Computed values

| Formula | Symmetry | Method | Result |
|---|---|---|---|
| O6 Si2 V1 | P-1 | r²SCAN+U | shear modulus 30 GPa; Young's modulus 74 GPa |
| Sc3CO2 | Immm | DFT-r2SCAN | density 4.28 g/cm³; energy above competing phases -47 meV/atom; cohesive energy 6.79 eV/atom; states at Fermi level 0.22 per eV per atom |